{"compound": "Ni + Ga system (two neutral atoms in free space)", "system": "lowest electronic state found, relative to the separated-atom limit", "method": "scalar-relativistic PBE0", "remark": "not checked against measurements", "interatomic potential at 0.25 Å [eV]": 9028.1, "interatomic potential at 0.3 Å [eV]": 5876.4, "interatomic potential at 0.35 Å [eV]": 4006.6, "interatomic potential at 0.4 Å [eV]": 2689.9, "interatomic potential at 0.45 Å [eV]": 1857.0, "interatomic potential at 0.5 Å [eV]": 1323.3}
{"compound": "K + W system (two neutral atoms in free space)", "system": "lowest electronic state found, relative to the separated-atom limit", "method": "scalar-relativistic LDA", "remark": "not checked against measurements", "interatomic potential at 0.3 Å [eV]": 8065.6, "interatomic potential at 0.35 Å [eV]": 5384.1, "interatomic potential at 0.4 Å [eV]": 3704.4, "interatomic potential at 0.45 Å [eV]": 2595.1, "interatomic potential at 0.5 Å [eV]": 1859.3, "interatomic potential at 0.6 Å [eV]": 1024.1}
{"compound": "K + Pt system (two neutral atoms in free space)", "system": "lowest electronic state found, relative to the separated-atom limit", "method": "scalar-relativistic CCSD(T)", "remark": "not checked against measurements; lacks spin-orbit coupling, which matters here", "interatomic potential at 1.6 Å [eV]": 7.725, "interatomic potential at 1.8 Å [eV]": 1.771, "interatomic potential at 2 Å [eV]": -0.543, "interatomic potential at 2.2 Å [eV]": -1.424}
{"compound": "an isolated pair of neutral Cs and Ta atoms", "system": "lowest electronic state found, relative to the separate atoms", "method": "scalar-relativistic Hartree-Fock", "remark": "not checked against measurements; lacks spin-orbit coupling, which matters here", "interatomic potential at 1.2 Å [eV]": 147.4, "interatomic potential at 1.3 Å [eV]": 101.5, "interatomic potential at 1.4 Å [eV]": 70.10, "interatomic potential at 1.5 Å [eV]": 48.45, "interatomic potential at 1.6 Å [eV]": 33.80, "interatomic potential at 1.8 Å [eV]": 16.77}
{"compound": "Ni + Xe system (two neutral atoms in free space)", "system": "lowest electronic state found, relative to the separated-atom limit", "method": "scalar-relativistic LDA", "remark": "not checked against measurements", "interatomic potential at 2.2 Å [eV]": -0.788, "interatomic potential at 2.4 Å [eV]": -0.660, "interatomic potential at 2.6 Å [eV]": -0.415, "interatomic potential at 2.8 Å [eV]": -0.374}
{"compound": "Ge + Nb system (two neutral atoms in free space)", "system": "lowest electronic state found, relative to the separated-atom limit", "method": "scalar-relativistic CCSD(T)", "remark": "not checked against measurements", "interatomic potential at 0.9 Å [eV]": 232.5, "interatomic potential at 1 Å [eV]": 150.0, "interatomic potential at 1.1 Å [eV]": 97.41, "interatomic potential at 1.2 Å [eV]": 63.02, "interatomic potential at 1.3 Å [eV]": 40.40, "interatomic potential at 1.4 Å [eV]": 25.53}
{"compound": "H + Li system (two neutral atoms in free space)", "system": "lowest electronic state found, relative to the separated-atom limit", "method": "scalar-relativistic PBE0", "remark": "not checked against measurements", "interatomic potential at 1.2 Å [eV]": -1.447}
{"compound": "Cd + I system (two neutral atoms in free space)", "system": "lowest electronic state found, relative to the separated-atom limit", "method": "scalar-relativistic CCSD(T)", "remark": "not checked against measurements", "interatomic potential at 1 Å [eV]": 295.2, "interatomic potential at 1.1 Å [eV]": 187.8, "interatomic potential at 1.2 Å [eV]": 120.7, "interatomic potential at 1.3 Å [eV]": 78.54, "interatomic potential at 1.4 Å [eV]": 51.68, "interatomic potential at 1.5 Å [eV]": 34.19}
{"compound": "Na + Ti system (two neutral atoms in free space)", "system": "lowest electronic state found, relative to the separated-atom limit", "method": "scalar-relativistic LDA", "remark": "not checked against measurements", "interatomic potential at 0.125 Å [eV]": 11884.4, "interatomic potential at 0.15 Å [eV]": 8641.4, "interatomic potential at 0.2 Å [eV]": 4951.0, "interatomic potential at 0.25 Å [eV]": 3091.7, "interatomic potential at 0.3 Å [eV]": 2079.7, "interatomic potential at 0.35 Å [eV]": 1480.7}
{"compound": "Rb + Hg system (two neutral atoms in free space)", "system": "lowest electronic state found, relative to the separated-atom limit", "method": "scalar-relativistic CCSD(T)", "remark": "not checked against measurements", "interatomic potential at 0.5 Å [eV]": 3485.1, "interatomic potential at 0.6 Å [eV]": 1883.4, "interatomic potential at 0.7 Å [eV]": 1103.8, "interatomic potential at 0.8 Å [eV]": 672.1, "interatomic potential at 0.9 Å [eV]": 415.1, "interatomic potential at 1 Å [eV]": 261.2}
{"compound": "an isolated pair of neutral Mo and Cd atoms", "system": "lowest electronic state found, relative to the separate atoms", "method": "scalar-relativistic PBE0", "remark": "not checked against measurements", "interatomic potential at 1.4 Å [eV]": 43.93, "interatomic potential at 1.5 Å [eV]": 30.46, "interatomic potential at 1.6 Å [eV]": 20.98, "interatomic potential at 1.8 Å [eV]": 10.06, "interatomic potential at 2 Å [eV]": 4.524, "interatomic potential at 2.2 Å [eV]": 1.820}
{"compound": "S + Cd system (two neutral atoms in free space)", "system": "lowest electronic state found, relative to the separated-atom limit", "method": "scalar-relativistic LDA", "remark": "not checked against measurements", "interatomic potential at 1.2 Å [eV]": 44.03, "interatomic potential at 1.3 Å [eV]": 28.06, "interatomic potential at 1.4 Å [eV]": 17.45, "interatomic potential at 1.5 Å [eV]": 10.33, "interatomic potential at 1.6 Å [eV]": 5.571, "interatomic potential at 1.8 Å [eV]": 0.425}
{"compound": "Co + Re system (two neutral atoms in free space)", "system": "lowest electronic state found, relative to the separated-atom limit", "method": "scalar-relativistic LDA", "remark": "not checked against measurements; lacks spin-orbit coupling, which matters here", "interatomic potential at 1.6 Å [eV]": 0.276, "interatomic potential at 1.8 Å [eV]": -3.163, "interatomic potential at 2 Å [eV]": -3.752}
{"compound": "an isolated pair of neutral Ar and Kr atoms", "system": "lowest electronic state found, relative to the separate atoms", "method": "scalar-relativistic r2SCAN", "remark": "this method missed its lab check on noble gases' repulsion below 80 eV", "interatomic potential at 3 Å [eV]": 0.184, "interatomic potential at 3.25 Å [eV]": 0.059, "interatomic potential at 3.5 Å [eV]": 0.012}
{"compound": "an isolated pair of neutral O and Nb atoms", "system": "lowest electronic state found, relative to the separate atoms", "method": "scalar-relativistic CCSD(T)", "remark": "not checked against measurements", "interatomic potential at 0.7 Å [eV]": 216.2, "interatomic potential at 0.8 Å [eV]": 119.1, "interatomic potential at 0.9 Å [eV]": 64.83, "interatomic potential at 1 Å [eV]": 34.29, "interatomic potential at 1.1 Å [eV]": 16.58, "interatomic potential at 1.2 Å [eV]": 5.954}
{"compound": "Lu + W system (two neutral atoms in free space)", "system": "lowest electronic state found, relative to the separated-atom limit", "method": "scalar-relativistic LDA", "remark": "not checked against measurements; lacks spin-orbit coupling, which matters here", "interatomic potential at 1.1 Å [eV]": 149.8, "interatomic potential at 1.2 Å [eV]": 90.22, "interatomic potential at 1.3 Å [eV]": 54.25, "interatomic potential at 1.4 Å [eV]": 31.78, "interatomic potential at 1.5 Å [eV]": 17.82, "interatomic potential at 1.6 Å [eV]": 9.352}